DFT results

At the transition-state theory on rev-vdW-DF2//r²SCAN+rVV10 level, the reaction Ge-H* + SiH3Cl → Ge-SiH2Cl* + H2 on 2×1-reconstructed Ge(100) with both atoms of each dimer terminated by one H apiece (10 Pa gas pressure, 1.28 nm² cell) (remark: this method missed its lab check on sticking probabilities; with estimated vibrations) shows a log10 of the net rate per site in s⁻¹, ignoring competing reactions (150 °C) of -18.2, a log10 of the net rate per site in s⁻¹, ignoring competing reactions (250 °C) of -14.5, a log10 of the net rate per site in s⁻¹, ignoring competing reactions (350 °C) of -12.0 and a log10 of the net rate per site in s⁻¹, ignoring competing reactions (450 °C) of -10.1.